{"compound": "Sr3AcFe2O8", "space_group": "Amm2", "method": "r²SCAN+U", "electron effective mass along b [m₀]": 1.6, "electron effective mass along a [m₀]": 8.8, "electron effective mass m_e* along the c direction [m₀]": 20}
{"compound": "AgZrCl6", "space_group": "C2/m", "method": "r²SCAN+rVV10", "conduction-band effective mass along the [101] axis [m₀]": 3.9, "electron effective mass along b [m₀]": 5.6}
{"compound": "AgCl4F", "space_group": "C2/c", "method": "r²SCAN+rVV10", "electron effective mass along a [m₀]": 0.65, "electron effective mass along b [m₀]": 3.1, "m_e* (⊥ ab) [m₀]": 5.1}
{"compound": "Ca2HfO4", "space_group": "Pbca, no. 61", "method": "r²SCAN", "electron effective mass along b [m₀]": 0.61, "electron effective mass along a [m₀]": 1.2, "electron effective mass m_e* along the c direction [m₀]": 1.5}
{"compound": "NaAg(BF4)2", "space_group": "R-3, no. 148", "method": "r²SCAN", "in-plane (ab) electron effective mass [m₀]": 0.79, "electron effective mass m_e* along the c direction [m₀]": 0.92}
{"compound": "Na2PuTe3", "space_group": "C2/m, no. 12", "method": "r²SCAN+rVV10", "electron effective mass along a [m₀]": 5.3, "electron effective mass along b [m₀]": 9.3}
{"compound": "Ca7HfN6", "space_group": "Ibam, no. 72", "method": "r²SCAN", "electron effective mass along a [m₀]": 0.41, "electron effective mass m_e* along the c direction [m₀]": 0.42, "electron effective mass along b [m₀]": 0.47}
{"compound": "CdZn2(BO3)2", "space_group": "P1, no. 1", "method": "r²SCAN", "effective mass of electrons at an angle of 17° to [1−1−1] [m₀]": 0.41, "m_e* perpendicular to that axis [m₀]": 0.42}
{"compound": "LiAgNp2O2Te2", "space_group": "P-4m2, no. 115", "method": "r²SCAN", "in-plane (ab) electron effective mass [m₀]": 4.1, "electron effective mass m_e* along the c direction [m₀]": 1.9}
{"compound": "Lu2FeTiO6", "space_group": "P-1", "method": "r²SCAN+U", "electron effective mass at 18° from the normal to the ab plane [m₀]": 2.5, "effective mass of electrons at an angle of 2° to [110] [m₀]": 4.9, "effective mass of electrons at an angle of 18° to [1−10] [m₀]": 7.7}
{"compound": "dichromium pentoxide", "space_group": "P-1, no. 2", "method": "r²SCAN+U+rVV10", "effective mass of electrons at an angle of 11° to [101] [m₀]": 4.2, "m_e* at 25° from the (100) plane normal [m₀]": 5.8, "electron effective mass at 5° from the normal to the ac plane [m₀]": 13}
{"compound": "Cs2CdTiS4", "space_group": "Fddd, no. 70", "method": "r²SCAN+rVV10", "electron effective mass along a [m₀]": 2.2, "electron effective mass along b [m₀]": 5.7, "electron effective mass m_e* along the c direction [m₀]": 12}